First-principles data

* GeSi9C2 (P3m1), biaxially strained by +2.25% in the (0001) plane: DFT-PBE strain normal to the (0001) plane -0.849 %
* Sc3GaAl2N6 (Cm): DFT-PBE (remark: doubtful: it includes the strain energy of another functional's geometry) formation energy -1.35 eV per atom
* ZrTiO4 (Pc), -3.6% biaxial strain in the (010) plane: CHGNet 0.3.0 (machine-learned potential) volume 11.0 Å³ per atom
* YScGaN3 (P3m1): DFT-PBE static dielectric constant 59.1